delafossite AgCrO2 in R-3m, (10-10) surface, 5.2 Å film by PBE (remark: not the ground state) => maximum local spin moment 3.227 Bohr magnetons
FeAlF5 in Immm, (100) surface, 3.6 Å film by PBEsol => maximum local spin moment 3.233 Bohr magnetons
AsBaMoO8P in #8 by PW91 => maximum local spin moment 1.581 Bohr magnetons, energy relative to the composition-weighted average of BaMoP2O8 and BaMoAs2O8 in their C2/m forms 5.458 meV per atom
CrGeTe3, two-dimensional crystal by PBEsol => maximum local spin moment 2.801 Bohr magnetons
Co2FeTi in #225 by PBE => maximum local spin moment 2.906 Bohr magnetons
LaLuO3 in Pnma, Cl substituting for O (4-fold site), 8.33% Cl by r2SCAN+rVV10 => maximum local spin moment 0.203 Bohr magnetons
magnesium metavanadate (MgV2O6) in #12, neutral Vac_O (2-fold site), supercell size: 27 atoms by PBEsol (remark: doubtful) => maximum local spin moment 0.924 Bohr magnetons
CdCl2-type cobalt dichloride, two-dimensional crystal, 1-layer-thick film by LDA => maximum local spin moment 2.407 Bohr magnetons
Cl6MnNi2 in #12, two-dimensional crystal, thickness of 2 layers by vdW-DF-cx => maximum local spin moment 4.583 Bohr magnetons
Al2Cl4CrMnO4 in #42, two-dimensional crystal, thickness of 2 layers by rVV10 => maximum local spin moment 3.235 Bohr magnetons
CrNaSe2 (11-20) surface in #166, slab thickness = 7.6 Å by HSEsol => maximum local spin moment 3.337 Bohr magnetons
O6SnSr2Zr in #87, N_O (6-fold site), doped with 16.7% nitrogen by r²SCAN (remark: doubtful) => maximum local spin moment 0.561 Bohr magnetons
AgP2S6Sc in #163, Ca_Sc, 1 of 4 replaced by PBE+D3(BJ) => maximum local spin moment 0.191 Bohr magnetons
In2GaB3N3P3 in P31m, neutral P interstitial, 36-atom cell by r²SCAN => maximum local spin moment 0.201 Bohr magnetons
Bi5SbTe6 in #156, neutral V_Bi (site 2 of 5), supercell size: 36 atoms by optB88-vdW => maximum local spin moment 0.107 Bohr magnetons
spinel In2MnO4 by PBE (remark: not the ground state) => maximum local spin moment 4.549 Bohr magnetons